## TaP (I41md), free-standing 0.57 nm thick (001) film, 4 atomic layers, unlike faces with the top one Ta-terminated, with 9 Cl atoms/nm² adsorbed in an ordered layer on the top face
PBEsol on rescaled r2SCAN geometries results
remark: not checked against measurements
adsorption energy per Cl atom relative to ½ Cl$_{2}$ (negative = bound, no ZPE): -3.55 eV